Calculated properties

formula	space group	case	theory	remark	result
AuMgZn2	No. 139	(100) slab, 10.1 Å film	r2SCAN+SOC	doubtful	vacuum work function 4.22 eV
C2GaSnZr4	No. 187	-	GGA-PBEsol	-	D(E) averaged from about 0.2 eV below to about 0.2 eV above EF 0.301 states/eV per atom; shear modulus (VRH average) 95.75 GPa; E_Hill 233.9 GPa; elastic stiffness c11 272.4 GPa; elastic stiffness c12 75.64 GPa; elastic stiffness c13 79.07 GPa
GeO2 (germanium(IV) oxide)	No. 33	(100) slab, 5.2 Å film	HSE06 hybrid DFT	-	average nearest-neighbor distance 1.737 Å; slab thickness between the outermost nuclei 2.961 Å; shortest interatomic distance d_min 1.720 Å
Sr4MgZnSb3As	Cm	-	MACE-MPA-0+D3(BJ) (machine-learned potential)	-	average volume per atom 30.5 A^3/atom
CrFeRe8Si6	No. 121	-	TASK	-	magnetic moment 0.23 μ_B/atom
CoPd2Ti3	No. 123	-	HISS	-	magnetic moment 0.56 μ_B/atom
Ba3NbO9Ti2	No. 164	neutral vacancy on the Ti sublattice (V_Ti), 30-atom cell, from the pure elements	MS-PBEl	doubtful: it includes the strain energy of another functional's geometry	defect formation enthalpy ΔHf 9.70 eV
Mo2Nb2Si10Ta	No. 69	neutral vacancy on the Nb sublattice (V_Nb), 45-atom cell, from the pure elements	HSE06 hybrid DFT	doubtful: it includes the strain energy of another functional's geometry	defect formation enthalpy ΔHf 4.89 eV